MACE-MPA-0 (machine-learned potential) predicts that TiNiSi2 [P4/mmm, tetragonal] has a G_Hill of 65.40 GPa, an E_Hill of 175.7 GPa, a C11 of 247.1 GPa, a C12 of 164.3 GPa, a C13 of 148.4 GPa and a C33 of 268.9 GPa.
MACE-MPA-0 (machine-learned potential) predicts that In3AsSb2 [Imm2, orthorhombic] (uniaxial strain ∥ [100]: -1.5%) has a volume per atom of 33.7 A^3/atom.
MACE-MPA-0 (machine-learned potential) gives L11 NiCu (pressurized to 1.5 GPa) (remark: without LO-TO splitting) a highest-frequency Γ mode without LO–TO splitting of 265 1/cm.
DFT (PBEsol) predicts that SrZn2Si2 [Imm2] has a density of electronic states g(E) within roughly 0.2 eV on either side of the Fermi level of 0.249 states/eV per atom.